First-principles data

Task: estimate the RPBE result for the (101) face of CrB-type manganese monoboride (slab: large).
Answer: adsorption energy of atomic oxygen at the GGA-RPBE level -0.81 eV

Q: What does DFT-PBEsol give for the (21-31) face of Na3Ga3(TeO6)(AsO4)2 (P321) (remark: perhaps lowered by a distortion)?
A: The γ_surf is 0.94 J m⁻².